Crystal & Symmetry & Functional & Result \\
\hline
Bi$_7$ScTi$_6$O$_{24}$ & P1, #1 & r2SCAN & electron DOS effective mass 1.7 m_0; effective density of states in the conduction band at 300 K 5.4e+19 cm⁻³; energy distance from the lowest conduction band to the next 0.36 eV; hole effective mass 5.9 m_0; hole DOS mass m$_{dh}$ 6.7 m_0; 300 K effective density of valence-band states N$_V$ 4.3e+20 cm⁻³ \\
CsAgNpBr5 & C2/c & r²SCAN+U & E$_{hull}$ 39 meV per atom; volumetric mass density 4.56 g/cm3 \\
CsTiAt3 & P63/mmc & r2SCAN & average spin moment m$_s$ per Ti site including the moments it induces 1.86 μ_B \\
K2AgAuCl6 & C2/m & r²SCAN+rVV10 shifted to the HSE06 gap & computed onset energy in excess of the band gap E$_g$ 0.15 eV; direct absorption onset at α = 10 μm⁻¹ 1.18 eV; α at 589 nm (direct transitions only) 26 per μm; photovoltaic efficiency limit of a 0.5 μm film from direct optical transitions 27.4 % \\
La$_2$Zr$_3$Si$_4$ & P2$_1$/c, #14 & r2SCAN & La 5d partial density of states at the Fermi level per eV per La atom 0.75; La 4f partial density of states at the Fermi level per eV per La atom 0.077; Zr 4d partial density of states at the Fermi level per eV per Zr atom 1.15; Si 3p partial density of states at the Fermi level per eV per Si atom 0.14 \\
FeRuTe4 & P2/m & r2SCAN & shear modulus 76.7 GPa; modulus of elasticity 185 GPa; Poisson's ratio (μ) 0.21; volumetric mass density 8.32 g/cm3; hydrostatic bulk modulus 105 GPa; Ranganathan–Ostoja-Starzewski anisotropy index 0.35 \\
SrMgAg$_2$Au$_4$ & R$\bar{3}$m, #166 & r2SCAN & optical reflectivity R at 450 nm 63 %; optical reflectivity R at 550 nm 74 %; optical reflectivity R at 633 nm 75 %; optical reflectivity R at 650 nm 75 % \\
GdRu$_2$CP & Cmcm, #63 & r2SCAN & atomic volume 14.7 Å³/atom \\